Compound; Space group; System; Theory; Remark; Surface energy γ [J/m2]; expt.
CoNiAl2; P21; (001) surface, 13.7 Å film; DFT-PBE; doubtful: it includes the strain energy of another functional's geometry; 2.42; -
indium gallium arsenide InGa2As3; #44; (100) facet, 10.2 Å thick film; DFT-PBE; -; 0.50; -
lanthanum magnesium silicide LaMgSi; #109; (110) facet, 6.1 Å thick film; DFT (LDA); -; 1.07; -
disilicon dinitride oxide(010); #36; 5.5 Å thick film; SevenNet-l3i5 (machine-learned potential); -; 2.07; -
FeCo2Pt; Pmmm; (110) surface, 4.2 Å film; DFT-PBE; doubtful: it includes the strain energy of another functional's geometry; 2.05; -
zinc-blende cadmium monoxide(110); -; 5.5 Å thick film; DFT-PBE; -; 0.72; CdO (Fm-3m): mean surface energy = 0.5 J/m² (rough surface enthalpy from heat of dissolution of powder, heat of solution calorimetry)
L12 AuCu3(111); #221; 6.6 Å thick film; PET-OMAD-S (machine-learned potential); -; 1.39; -
AlCu intermetallic; #123; (110) facet, 15.8 Å thick film; DFT-PBEsol; -; 1.27; -
CoNiGeSi; Pmc21; (010) surface, 17.5 Å film; DFT-PBEsol; -; 2.22; -
TiAu4 intermetallic; #87; (110) facet, 9.1 Å thick film; DFT-PBEsol; -; 1.48; -
rutile germanium(IV) oxide(001); #136; 5.8 Å thick film; DFT-r2SCAN; -; 1.40; -
Ga2In3P3As2(11-20); #160; 8.2 Å thick film; DFT (LDA); doubtful: it includes the strain energy of another functional's geometry; 0.71; -